First-principles data

an adatom of Au on free-standing monolayer 1T-ZrS2 by hybrid DFT (HSE06) (remark: such sites, shapes and spins missed their lab check) -> total magnetic moment (spin only) in charge state +1 0.0 μB, distance from Au to the nearest S atom, charge state q = +1 2.27 Å, Δz of Au above the outermost atomic plane (q = +1) 0.72 Å, Bader charge on Au (q = +1) 0.09 e, total magnetic moment (spin only) in charge state -1 0.0 μB, distance from Au to the nearest S atom, charge state q = -1 2.44 Å
Re on Mo's site beside an adatom of H in free-standing monolayer 2H-MoS2 by hybrid DFT (HSE06) (remark: such sites, shapes and spins missed their lab check) -> total magnetic moment (spin only) in charge state +2 0.0 μB, distance from Re to the nearest S atom, charge state q = +2 2.34 Å, Bader charge on Re (q = +2) 1.02 e, distance from H to the nearest S atom, charge state q = +2 1.35 Å, Δz of H above the outermost atomic plane (q = +2) 1.24 Å, Bader charge on H (q = +2) 0.13 e
O vacancy with 2 of its neighboring O swapped for 2 N, near the a-Al$_2$O$_3$/a-In$_3$GaZn$_2$O$_8$ interface, a-Al$_2$O$_3$ side of interface 1, d = 0.4 Å by hybrid DFT (HSE06) (remark: one site in one model; a broken-symmetry spin state) -> spin-only total magnetic moment of the supercell, charge state +2 0.00 μB, largest Hirshfeld-projected spin on any one atom, an N atom, charge state +2 -0.79 μB
one Br atom on free-standing graphene with a six-atom hole (one ring) whose 6 rim atoms are replaced by O, where it lands by HSE06-D3(BJ) on r2SCAN+rVV10 geometries -> total magnetic moment 1 μB